Simulation summary

compound	symmetry	theory	volume [Å³ per atom]
RhMgTlI6	P312	DFT (r2SCAN)	38.7